DFT results

Within HSE06 ΔSCF on r²SCAN+rVV10 geometries, a surface F atom (bonded to Si, and to Zr of the adsorbate; 0.5 Å below the adsorbate-free surface's top heavy atom) beside intact adsorbed ZrCl4 on amorphous SiO2 surface at a coverage of 4.1 F atoms per nm² (adsorption density 0.69 nm⁻²) (remark: its lab check passed, but had no case like this; one small patch, and a learned potential made the glass; the surface is metastable, as it has a lower form) is found to have a core-level F 1s binding energy (from the vacuum level of the adsorbate-free surface, calibrated to one measured line) of 693.82 eV.
An added F atom (bonded to 1 Ti at 2.12 Å and 2 Zr at 2.14 to 2.25 Å; 2.1 Å into the orthorhombic Hf0.5Zr0.5O2 from the electrode's outer plane that the polarization points away from) at interstitial F (2.1 Å into the orthorhombic Hf0.5Zr0.5O2 from the electrode's outer plane that the polarization points away from) in a stack of orthorhombic Hf0.5Zr0.5O2 between TiN(111) electrodes with 5.6 more O per nm² was studied in LAK ΔSCF on r²SCAN geometries (remark: atoms' shifts narrowly missed their lab check; one small model of the interface; the oxide has a head-to-head domain wall; the oxide's binding energies are probably too high), where its core-level F 1s binding energy (from the Fermi level, calibrated to one measured line) equals 686.07 eV.
Within PBEsol ΔSCF on r²SCAN+rVV10 geometries, a surface F atom (bonded to Hf; accepting an H bond from N; 1.7 Å below the adsorbate-free surface's top heavy atom) beside intact adsorbed HNMe2 on amorphous HfO2 surface at a coverage of 6.7 F atoms per nm² (adsorption density 0.84 nm⁻²) (remark: its lab check passed, but had no case like this; one small patch, and a learned potential made the glass; the surface is metastable, as it has a lower form; a bond of the surface opens) is found to have a core-level F 1s binding energy (from the vacuum level of the adsorbate-free surface, calibrated to one measured line) of 690.43 eV.
Within RPBE ΔSCF on r²SCAN+rVV10 geometries, an F atom (bonded to Ti of the surface; accepting an H bond from N; one of 2 alike) of reacted SF6 (split into F4S (with no bond to the surface) and 2 × F (on Ti)) on NH/TiN(111) (1 ML, bulk-continuation N sites) (adsorption density 1.08 nm⁻²) (remark: its lab check passed, but had no case like this; an idealized termination; other products may be lower) is found to have a core-level F 1s binding energy (from the Fermi level, calibrated to one measured line) of 683.86 eV.
Within PBEsol ΔSCF on r²SCAN+rVV10 geometries, an F atom (bonded to C; one of 3 alike) of intact adsorbed CF3COOH on hydroxylated monoclinic ZrO2(-111), with 4.5 bridging OH per nm² (coverage 0.75 per nm²) (remark: its lab check passed, but had no case like this; at best metastable, as a reacted form is lower; a bond of the surface opens) is found to have a core-level F 1s binding energy (from the vacuum level of the adsorbate-free surface, calibrated to one measured line) of 692.61 eV.
An F atom (bonded to Si of the surface; F-surface Si 1.64 Å) of reacted XeF2 (split into Xe (with no bond to the surface) and 2 × F (on Si)) on Cl–Si(111) (one Si–Cl bond per top-layer atom) (adsorption density 0.87 nm⁻²) was studied in HSE06 ΔSCF on r²SCAN+rVV10 geometries (remark: its lab check passed, but had no case like this; other products may be lower), where its core-level F 1s binding energy (from the vacuum level of the adsorbate-free surface, calibrated to one measured line) equals 691.54 eV.
An F atom (in F5W; bonded to W, and to Co of the surface; F-W 2.01 Å, F-surface Co 2.09 Å; one of 2 alike) of the adsorbed product of the step WF6 → WF5* + F* on adsorbate-free Co(0001) (adsorption density 1.19 nm⁻²) was studied in r²SCAN ΔSCF on r²SCAN+rVV10 geometries (remark: its lab check passed, but had no case like this; the product may have lower forms), where its core-level F 1s binding energy (from the Fermi level, calibrated to one measured line) equals 683.81 eV.
An F atom (in F5W; bonded to W; accepting an H bond from O; one of 4 alike) of the adsorbed product of the step O-H* + WF6 → O-WF5* + HF on hydroxylated SnO2(110) surface of rutile carrying 4.7 terminal plus 4.7 bridging OH per nm² (adsorption density 0.78 nm⁻²) was studied in r²SCAN ΔSCF on r²SCAN+rVV10 geometries (remark: its lab check passed, but had no case like this; the product may have lower forms), where its core-level F 1s binding energy (from the vacuum level of the adsorbate-free surface, calibrated to one measured line) equals 691.01 eV.